Compound & System & Functional & Remark & Initial-state chemical shift of the Ga 1s binding energy from its mean in the defect-free film [eV] & Change in the atom's initial-state Ga 1s binding energy on introducing the defect [eV] \\
\hline
amorphous InGaZnO4 (cooled at 3 K/ps) & Ga atom (bonded to 4 O; 3.24 Å from the defect) at an O vacancy (charge 0; the missing O was bonded to 1 In, 1 Ga and 2 Zn; nearest metals Zn at 1.4 Å, Zn at 1.7 Å, In at 2.3 Å, Ga at 2.7 Å and Ga at 3.1 Å) & DFT-r2SCAN & not checked against measurements; a learned potential made the glass; includes a lasting rearrangement of the glass; with the core hole its sign may differ & -0.15 & 0.03 \\